Calculated properties

1. Hf(NEtMe)4 adsorbed on bare Ge(100), with buckled dimers (p(2×2)), coverage 0.39 per nm², intact: r2SCAN+rVV10 shortest Hf_ads–Ge_surf bond distance 3.10 Å, shortest N_ads–Ge_surf bond distance 2.02 Å, largest adsorption-induced change in Hf-N bond length 0.313 Å, largest adsorption-induced change in C-N bond length 0.045 Å, largest adsorption-induced change in C-H bond length -0.012 Å